{"formula": "K5CdP2", "sg": "P-3m1, trigonal", "xc": "r2SCAN meta-GGA", "ΔHf [eV/atom]": -0.38}